| crystal | symmetry | system | theory | remark | result |
|---|---|---|---|---|---|
| calcium thioaluminate | I422 | -0.8% uniaxial strain along [100] | r²SCAN | - | volume 21.9 Å³/atom |
| AsO8Sc2V | Amm2 | +2.25% biaxial strain in the (001) plane, other dimensions held | r²SCAN | - | median energy of the optical transitions 7.496 eV; mean in-plane stress, positive in tension 5.165 GPa |
| Br6CdPb2 | P-31m | -1.5% uniaxial strain along [11-20], other dimensions held | r2SCAN+rVV10 | - | energy relative to the unstrained cell 1.047 meV/atom; uniaxial stress, positive in tension -0.574 GPa |
| Pt4Ru5 | I4/mmm | on the lattice of Ag4Ru5 | BLYP | - | calculated band gap 0.00 eV |
| CSi13 | Imm2 | - | GFN1-xTB (tight binding) | doubtful: the gap is so narrow that the bands may be crossed or inverted | calculated smallest direct gap 0.096 eV |
| HfInZr6 | Amm2 | - | HSE12s | - | density of states within about 0.4 eV of the Fermi level 0.998 states/eV per atom |
| Co6HfSn | P4/mmm | - | PET-OMat-S (machine-learned potential) | - | formation energy -0.05 eV/atom |
| La7O12Y | Pm | - | r²SCAN | - | shortest distance from Y to its first shell of neighbours 2.316 Å; longest distance from Y to its first shell of neighbours 2.693 Å |
| BiKMg2NaSb | Aem2 | - | GW (G₀W₀@r2SCAN) | - | calculated band gap 1.32 eV |
| AlAs3B2 | P6_3mc | on the lattice of AlB2P3 | LDA | - | density of states within about 0.4 eV of the Fermi level 0.138 states/eV per atom |
| AgAs2AuCa2 | Pmma | - | r²SCAN | - | density 6.604 g/cm³; mean distance to the nearest neighbour 2.780 Å |
| MgO6Sc2Sn | P-3m1 | - | HSE06+D3 | - | calculated band gap 2.05 eV |
| AgMoPt | Cmmm | - | GGA-PBEsol | - | formation energy 0.08 eV/atom |
| hexalithium uranate | R-3m | +1% biaxial strain in the (0001) plane | r2SCAN+D4 | without LO-TO splitting | highest zone-center phonon 716 cm-1 |
| ordered Ba0.5Sr0.5Co2P4 | P4/mmm | - | LDA | - | density of states within about 0.4 eV of the Fermi level 0.583 states/eV per atom |
| Y5Se4S | I4/mmm | on the lattice of La5Se4S | OFR2 | - | density of states within about 0.2 eV of the Fermi level 0.614 states/eV per atom |
| BaLi2Si | P6_3/mmc | - | HSEsol | - | density of states within about 0.2 eV of the Fermi level 0.137 states/eV per atom |
| Br2Cl4K2Mn | I4/mmm | +2.4% uniaxial strain along [001], other dimensions held | GGA-PBEsol | - | magnetic moment 0.33 μB/atom |
| carbon bisulfide | P4_2/mnm | - | DD-r2SCANH | - | calculated band gap 5.78 eV |
| MgLi2PbS4 | I-42m | - | MACE-MPA-0 (machine-learned potential) | - | volume 23.3 Å³/atom |
| AuCaO2 | Cmmm | - | GGA-PBEsol | - | elastic Debye temperature 320.4 K |
| AlLi2 | Immm | - | GGA-PBEsol | - | density of states within about 0.4 eV of the Fermi level 0.278 states/eV per atom |
| A15 IrNb3 | - | +2.4% biaxial strain in the (111) plane | GGA-PBEsol | - | density of states within about 0.2 eV of the Fermi level 0.699 states/eV per atom; energy relative to the unstrained cell 19.30 meV/atom; mean in-plane stress, positive in tension 7.582 GPa |
| BaCo2Si2 | I4/mmm | - | PET-OMat-S (machine-learned potential) | - | shear modulus (Hill average) 48.77 GPa; Young's modulus (Hill average) 120.2 GPa; elastic constant C11 154.0 GPa; elastic constant C12 50.65 GPa; elastic constant C13 45.12 GPa; elastic constant C33 100.3 GPa |